## zinc-blende Si0.5Ge0.5 in F-43m, vacancy-B pair (V_Si–B_Si), ordered alloy, charge state -1, Cs symmetry
PBEsol at r2SCAN's lattice results
remark: another spin is lower in r2SCAN
mean distance from B to 3 Ge neighbours (for the defect's B, 64-site cell, one k-point): 2.122 Å